Compound, Space group, Theory, Remark, ΔH_f [eV/atom]
Nb2Ni, P63/mmc, HSE06, -, 0.07
Ca2SeF2, I4/mmm, HSE06, doubtful: it includes the strain energy of another functional's geometry, -3.26
AgMgSb, #186, r²SCAN, -, -0.22
Bi3AlGa3N, #25, PBEsol, -, -0.01
MoSiB4, #191, PBEsol, -, 0.08
Sc4Ba4AsP3, #107, PBEsol, -, -0.98
InIrBe4, #216, MS-B86bl, -, -0.27
AlGaIn3As5, #8, r²SCAN, -, -0.44
AgLaSeS, #156, AM05, -, -1.28
Sn2WNb3, #38, optB88-vdW, doubtful: it includes the strain energy of another functional's geometry, 0.07
TaNb3CN, Cm, HSE06, doubtful: it includes the strain energy of another functional's geometry, -0.71
In2Al3Sb5, I-4m2, PBEsol, -, -0.08
ZrTiC, P-62m, rev-vdW-DF2, doubtful: it includes the strain energy of another functional's geometry, -0.40
VWS2Se2, #156, LDA, doubtful: it includes the strain energy of another functional's geometry, -0.84
Cd2Sn2P3Sb, C2, AM05, doubtful: it includes the strain energy of another functional's geometry, -0.05
TiCuAg, I4mm, PET-OMat-S (machine-learned potential), -, 0.00
TiZrGe, P4/nmm, PBEsol, -, -0.51
MnPtO4, P-1, rVV10, -, -1.17
YSeF, #194, PET-MAD-S 1.6 (machine-learned potential), -, -3.19
Al2TaTi, #65, SevenNet-0 (machine-learned potential), -, -0.37
NaAu3SnTe4, P-43m, MS1, -, -0.07
Li4IClBr2, #82, WC, -, -1.62
Sc3IrRh2Ga3, P-62m, LDA, doubtful: it includes the strain energy of another functional's geometry, -0.86
Mo3Si4, #139, HSE06, -, -0.47
Sn5Te, #12, PBEsol, -, -0.03
Sn3SrTe3Se, #38, r²SCAN, -, -0.72
W3Hf2CN4, #156, r²SCAN, -, -0.79
InRe, #191, PBEsol, -, 0.43
NbBa2S2Se2, #139, HSE06, -, -1.78
Ba2IrBiO6, P-1, HSE06, -, -1.70
AuMgSr2, #38, HSE06, doubtful: it includes the strain energy of another functional's geometry, -0.38
NiIr2W, #139, RPA@r2SCAN, -, -0.23